Calculated properties

PBEsol+D3(BJ)+SOC predicts that an isolated sheet of SnGeSb4Te8 has a calculated band gap E_g of 0.00 eV. optB88-vdW predicts that TiAgCo2 [P-6m2, no. 187] has an electronic density of states near the Fermi level (within about 0.2 eV) of 0.859 states/eV per atom, a ⟨v_F⟩ of 3.132 10⁵ m/s, a spin polarisation near the Fermi level of -5.79 % and a maximum spin magnetic moment on a single atom of 0.537 Bohr magnetons. MACE-MPA-0 (machine-learned potential) predicts that VZrSiGe [Pmm2, no. 25] (-2.4% (001) biaxial strain) (remark: doubtful: it relaxed to a cell whose proportions differ from the given one's by over 8%) has an E(ε) − E(0) of 9.989 meV atom⁻¹ and a direction-averaged in-plane stress σ_ip (positive for tension) of -3.690 GPa. HSE06 gives MgPbSSe [P3m1, no. 156] (under 2 GPa pressure) a calculated minimum direct energy gap of 1.767 eV. PBE predicts that ZrHfSnSrO6 [R3m, no. 160] (-1% (0001) biaxial strain) has a strain component in the direction normal to (0001) of 0.888 %. PBEsol gives K3NaTe2O6 [P-3] an electron effective mass m* of 1.17 m_0. PBEsol predicts that IrTi2HfSi4 [Pm, no. 6] (+1.5% (001) biaxial strain) has an electronic density of states near the Fermi level (within about 0.2 eV) of 0.495 states/eV per atom, an E(ε) − E(0) of 4.646 meV atom⁻¹ and a direction-averaged in-plane stress σ_ip (positive for tension) of 3.470 GPa. PBE gives NbTaC [P-3m1, no. 164] (+1.5% (11-20) biaxial strain) an average volume per atom of 14.4 A^3/atom. PBEsol gives NbTa3Li2K2O12 [R3, no. 146] (remark: doubtful) a hole eff. mass (directional harmonic avg.) of 1.965 m_0. PBE+D3(BJ) gives MoWTe4 [Pm, no. 6] (+1% (001) biaxial strain) an electronic density of states near the Fermi level (within about 0.4 eV) of 0.341 states/eV per atom, an E(ε) − E(0) of 2.308 meV atom⁻¹ and a direction-averaged in-plane stress σ_ip (positive for tension) of 1.600 GPa. PBE+U predicts that CrPtCuF6 [P-31c, no. 163] has an average volume per atom of 13.5 A^3/atom. GLLB-SC gives HfPbO3 [Amm2, no. 38] (ε_biax = +2.4% in the (100) plane, all other strains zero) an electron effective mass m* of 0.41 m_0.